r2SCAN+rVV10 predicts that the etch step (*Ge)3GeBr + HF(g) → (*Ge)2GeBrF + *GeH (HF breaking the Ge-Ge back bond) on (111) surface of germanium with one H atop every top-layer Ge atom (surface unit cell of 1.25 nm²) has a bond length of the newly formed Ge–F bond in the product state of 1.77 Å and a bond length of the newly formed Ge–H bond in the product state of 1.55 Å.